Simulation summary

At the PBEsol on HSE06 geometries level, Nb on Hf's site in monoclinic HfO2 (space group P21/c) (charge -1, spin 1, about C1 symmetry, nucleus: Hf with 7 O at 2.04 to 2.27 Å, 3.41 Å from the atom with the most spin, mean of 2 alike) shows a Voronoi spin population of the atom of 0.018 electrons.
According to PBEsol + Boltzmann transport with a constant relaxation time, α-Ga (crystal structure from r2SCAN, cell edges a, c, b in order of increasing length) (remark: the same calculation in r2SCAN missed its lab check on Hall coefficients for a constant mean free path; a component's sign depends on the scattering that is assumed; so anisotropic that a polycrystal's value can lie far from the mean) has an ordinary RH (B ∥ a, B → 0, 295 K) of -4.57 ×10⁻¹⁰ m³/C, a low-field ordinary Hall constant at 295 K for a field applied along the b direction (positive if hole-like) of -1.48 ×10⁻¹⁰ m³/C, a 295 K low-field ordinary Hall coefficient (B along c, electrons negative, holes positive) of -2.73 ×10⁻¹⁰ m³/C and an orientationally averaged weak-field ordinary Hall coefficient at 295 K of -2.93 ×10⁻¹⁰ m³/C.